Calculated properties

Q: What does r2SCAN on HSE06 geometries give for a pair made of interstitial H and Hf on the Al site (H(i)–Hf(Al)) in sapphire (aluminium oxide) (charge +1, spin 1/2, about C1 symmetry, nucleus: O with 3 Al at 1.86 to 1.99 Å, 1 Hf at 2.00 Å and 1 H at 2.10 Å, 2.1 Å from the atom with the most spin, mean of 2 alike) (remark: this charge is never the stable one; the sign means little, as η is near 1)?
A: The e²qQ/h for ¹⁷O is 2.26 MHz.

Task: estimate the r2SCAN on HSE06 geometries result for B on Mg's site next to F on O's site in MgO [Fm-3m] (charge -1, spin 1/2, about Cs symmetry, nucleus: O with 5 Mg at 1.95 to 2.05 Å, 2.82 Å from the atom with the most spin).
Answer: e²qQ/h for ¹⁷O 1.85 MHz and N↑ − N↓ in the atom's Voronoi cell 0.051 electrons

Task: estimate the r2SCAN on HSE06 geometries result for a pair made of La on the Zr site and Al on the Hf site (La(Zr)–Al(Hf)) in ordered Hf0.5Zr0.5O2 [Pc, #7] (polar orthorhombic phase, Hf and Zr in alternate (001) planes, charge -1, spin 1/2, about C1 symmetry, nucleus: O with 1 Hf at 2.11 Å, 1 O at 2.11 Å and 2 Zr at 2.14 to 2.18 Å, 2.11 Å from the atom with the most spin) (remark: this charge is never the stable one).
Answer: e²qQ/h for ¹⁷O -6.10 MHz and N↑ − N↓ in the atom's Voronoi cell 0.446 electrons

Q: What does r2SCAN on HSE06 geometries give for a pair made of Zr on the Hf site and Zr on the Hf site (Zr(Hf)–Zr(Hf)) in ferroelectric orthorhombic hafnium dioxide (charge -1, spin 1/2, about C1 symmetry, nucleus: O with 2 Hf at 2.11 to 2.12 Å and 2 Zr at 2.20 to 2.26 Å, 2.2 Å from the atom with the most spin) (remark: the electron may be partly the host's own)?
A: The e²qQ/h for ¹⁷O is 1.23 MHz and the N↑ − N↓ in the atom's Voronoi cell is 0.075 electrons.

Task: estimate the r2SCAN on HSE06 geometries result for a pair made of Nb on the Zr site and C on the O site (Nb(Zr)–C(O)) in monoclinic zirconium oxide (charge 0, spin 1/2, on the O site with 4 Zr at a mean 2.21 Å, about C1 symmetry, nucleus: O with 1 Nb at 2.03 Å and 2 Zr at 2.10 to 2.16 Å, 2.74 Å from the atom with the most spin) (remark: this charge is never the stable one).
Answer: e²qQ/h for ¹⁷O -1.51 MHz and N↑ − N↓ in the atom's Voronoi cell 0.017 electrons

Q: What does PBEsol on HSE06 geometries give for Y on Ti's site next to Y on Ti's site in anatase TiO2 [I41/amd] (charge -1, spin 1/2, about C1 symmetry, nucleus: O with 3 Ti at 1.91 to 1.99 Å, 2.6 Å from the atom with the most spin) (remark: the sign means little, as η is near 1)?
A: The e²qQ/h for ¹⁷O is 1.20 MHz.

Q: What does r2SCAN on HSE06 geometries give for Si on Hf's site next to a vacancy of O in HfSiO4 [I41/amd] (charge +1, spin 1/2, about Cs symmetry, nucleus: O with 2 Si at 1.65 to 1.98 Å and 1 Hf at 2.25 Å, 3.98 Å from the atom with the most spin) (remark: this charge is never the stable one)?
A: The e²qQ/h for ¹⁷O is 5.01 MHz and the N↑ − N↓ in the atom's Voronoi cell is 0.022 electrons.

Task: estimate the r2SCAN on HSE06 geometries result for a pair made of an O monovacancy and Y on the Ge site (V(O)–Y(Ge)) in alpha-quartz germanium oxide [P3121, #152] (charge 0, spin 1/2, about C1 symmetry, nucleus: O with 2 Ge at 1.74 to 1.76 Å, 3.36 Å from the atom with the most spin) (remark: this charge is never the stable one).
Answer: e²qQ/h for ¹⁷O -7.26 MHz and N↑ − N↓ in the atom's Voronoi cell 0.021 electrons

Task: estimate the r2SCAN on HSE06 geometries result for a pair made of an O self-interstitial and In on the Ga site (O(i)–In(Ga)) in monoclinic gallia (charge -1, spin 1/2, on the Ga site with 6 O at a mean 2.00 Å, about C1 symmetry, nucleus: O with 2 Ga at 2.02 to 2.10 Å, 2 O at 2.15 to 2.16 Å and 1 In at 2.29 Å, part of the defect and with the most spin) (remark: this charge is never the stable one).
Answer: e²qQ/h for ¹⁷O -8.86 MHz and N↑ − N↓ in the atom's Voronoi cell 0.627 electrons

Q: What does r2SCAN on HSE06 geometries give for a pair made of Hf on the Si site and Hf on the Si site (Hf(Si)–Hf(Si)) in low quartz (silicon dioxide) (charge -1, spin 1/2, about C1 symmetry, nucleus: O with 1 Si at 1.59 Å and 1 Hf at 1.95 Å, 1.95 Å from the atom with the most spin)?
A: The e²qQ/h for ¹⁷O is -2.54 MHz and the N↑ − N↓ in the atom's Voronoi cell is 0.019 electrons.